{"formula": "GaRh3", "sg": "Pm-3m", "xc": "DFT-PBEsol", "bulk modulus [GPa]": 246}
{"formula": "Na5HCl2F2", "sg": "C2/m", "xc": "SevenNet-0+D3(BJ) (machine-learned potential)", "bulk modulus [GPa]": 28}
{"formula": "TiCr2MnO8", "sg": "Cm", "xc": "DFT-PBEsol", "bulk modulus [GPa]": 198}
{"formula": "AgGa2NaSe4", "sg": "I-4", "xc": "DFT (LDA)", "bulk modulus [GPa]": 52}
{"formula": "AlCu2Pt3Ti4", "sg": "Amm2", "xc": "EAM (force field)", "bulk modulus [GPa]": 135}
{"formula": "Co4FeMnNi4", "sg": "Pmm2", "xc": "SevenNet-0 (machine-learned potential)", "bulk modulus [GPa]": 150}
{"formula": "CoFeGaRu", "sg": "F-43m", "xc": "DFT-PBEsol", "bulk modulus [GPa]": 224}
{"formula": "NiPdRh8Ti6", "sg": "I4/mmm", "xc": "PET-OMat-S (machine-learned potential)", "bulk modulus [GPa]": 184}